Computed values

dissociation of adsorbed CH3CH2OH into adsorbed CH3CHOH and H on the Ir(111) surface precovered with 1.9 MeCp ligands per nm², 1.61 nm² cell / r2SCAN+rVV10//rev-vdW-DF2 (remark: not checked against measurements) / reaction energy E_rxn, non-interacting separate adsorbates: -0.29 eV
hydroxylated m-HfO2(001) surface with 7.6 nm⁻² of bridging OH, reaction O-H* + O-Ta(NtBu)(NEt2)2* → (O)2Ta(NtBu)(NEt2)* + HNEt2 (later ligand exchange; following O-H* + Ta(NtBu)(NEt2)3 → O-Ta(NtBu)(NEt2)2* + HNEt2; the grafted Ta is bonded to two O and one OH of the surface), 1.06 nm² cell / HSE06-D3(BJ)//r2SCAN+rVV10 (remark: not checked against measurements) / energy of reaction including desorption of the gaseous product: 1.66 eV / best-site reaction energy to the separated products: 0.92 eV / reaction energy to the bound products, pre-desorption: -0.04 eV / ΔE_des (gaseous product): 1.70 eV
dissociation of adsorbed MoOBr2 into adsorbed MoBr2 and O on Mo/Si-terminated tetragonal MoSi2(110) / rev-vdW-DF2 (remark: this method puts whole depositions too far uphill) / reaction energy E_rxn, non-interacting separate adsorbates: 0.35 eV
the reaction H2O* → OH* + H* on Mo(110) precovered with 12.5 CO per nm², 1.12 nm² cell / RPBE//rev-vdW-DF2 (remark: not checked against measurements) / reaction energy E_rxn, non-interacting separate adsorbates: -0.75 eV
surface reaction AlH3F* → AlH2F* + H* on aluminum-terminated D023-ZrAl3(110) / optB88-vdW//rev-vdW-DF2 (remark: this method puts whole depositions too far uphill) / reaction energy E_rxn, non-interacting separate adsorbates: -0.26 eV
SiH(CH3)3* dissociation into SiH(CH3)2* and CH3* on Pt(111) / RPBE//rev-vdW-DF2 (remark: not checked against measurements) / reaction energy E_rxn, non-interacting separate adsorbates: -0.69 eV
a-GeSe2, reaction Ge-Se + HCl → Ge-Cl + H-Se of one molecule with one Ge-Se bond, at one 2.44 Å bond picked for a low transition state, with the attacked Ge bonded to 2 Se, and the leaving Se to 2 Ge at an angle of 94° to the bond / rev-vdW-DF2 on r2SCAN+rVV10 geometries (remark: the same calculation in r2SCAN+rVV10 missed its lab check on reaction energies; a learned potential made the glass; the attacked bond doesn't fully break) / reaction energy ΔE referenced to the isolated molecule and the bare glass, negative if favorable: -0.05 eV
surface reaction CH2CH(O)CCH(ads) + O(ads) → CHCCH(CH)O(ads) + OH(ads) on Rh(100) / r2SCAN+rVV10//rev-vdW-DF2 (remark: not checked against measurements) / reaction energy E_rxn, non-interacting separate adsorbates: -0.05 eV
amorphous Al2SiO5, reaction Si-O + HCl → Si-Cl + H-O of one molecule with one Si-O bond, at one 1.59 Å bond picked as typical, with the attacked Si bonded to 4 O, and the leaving O to 1 Si and 1 Al at an angle of 143° to the bond / rev-vdW-DF2 on r2SCAN+rVV10 geometries (remark: the same calculation in r2SCAN+rVV10 missed its lab check on reaction energies; a learned potential made the glass; the search is unsure in glasses with a metal; the molecule splits at another bond first) / reaction energy ΔE referenced to the isolated molecule and the bare glass, negative if favorable: 1.56 eV
a-TiO2, reaction Ti-O + HCl → Ti-Cl + H-O of one molecule with one Ti-O bond, lowest found in a search over such bonds / rev-vdW-DF2 on r2SCAN+rVV10 geometries (remark: the same calculation in r2SCAN+rVV10 missed its lab check on reaction energies; a learned potential made the glass; the search is unsure in glasses with a metal; the attacked bond doesn't fully break) / reaction energy ΔE referenced to the isolated molecule and the bare glass, negative if favorable: -0.36 eV
hydroxylated wurtzite ZnO(0001), with 5.6 bridging OH per nm², etch step *Zn + *OH + HF(g) + HF(g) → *Zn-F + HF(g) + H2O(g) (HF turning OH into H2O, with a second HF as the proton's relay), 1.08 nm² cell / RPBE//r2SCAN+rVV10 (remark: not checked against measurements; the polar slab has an unscreened field) / overall reaction energy (isolated reactants to isolated products): -0.49 eV / reaction energy ΔE at the most favourable site found (isolated reactants to isolated products): -0.58 eV
reaction Ta(NH2)Cp2* → TaCp2* + NH2* on N-terminated ε-TaN(10-11) / RPBE//rev-vdW-DF2 (remark: this method puts whole depositions too far uphill) / reaction energy E_rxn, non-interacting separate adsorbates: -1.03 eV